* Ru2PS (space group Pmm2, orthorhombic): r2SCAN DOS near EF (about ±0.2 eV) 0.552 states/eV per atom, average band velocity magnitude at EF 3.451 10⁵ m/s
* molybdenum manganese nitride MoMnN (space group F222, orthorhombic): PET-OMat-S (machine-learned potential) average volume per atom 10.9 Å³ per atom
* Li2TeO3 (space group C2/c), -3.6% biaxial strain in the (001) plane: HSE06@PBE calculated direct band gap 4.624 eV
* platinum diselenide (space group Pa-3, cubic), pressurized to 3 GPa: r2SCAN DOS near EF (about ±0.4 eV) 0.566 states/eV per atom
* barium cadmium bismuth fluoride BaCdBiF (space group P4/nmm, tetragonal): PBE calculated direct band gap 0.205 eV
* HgTe (space group P3221): PBE+D3(BJ) incompressibility 30 GPa; vs experiment: HgTe (F-43m): bulk modulus = 45.5 GPa
* lithium calcium chloride Li6CaCl8 (space group Fm-3m, cubic): SevenNet-0 (machine-learned potential) incompressibility 30 GPa
* AgAl3 (space group R-3m): EAM (force field) average volume per atom 16.6 Å³ per atom
* lead titanium tin selenide PbTi2SnSe6 (space group P4/mmm, tetragonal): SevenNet-l3i5 (machine-learned potential) (remark: without LO-TO splitting) highest phonon wavenumber at q = 0 (without LO–TO splitting) 241 cm⁻¹
* niobium indium carbide Nb4InC3 (space group P6_3/mmc, hexagonal), uniaxial strain ε = -0.8% along [0001]: PBEsol average volume per atom 13.1 Å³ per atom
* Sn2AsBr (space group Amm2, orthorhombic), uniaxial strain ε = +1.5% along [100]: rev-vdW-DF2 longest As–neighbour distance in the first coordination sphere 2.637 Å, average strain perpendicular to the loading direction -0.445 %
* CoAl2 (space group P-3m1), at 4 GPa: PBEsol relative change in volume ΔV/V0 -2.959 %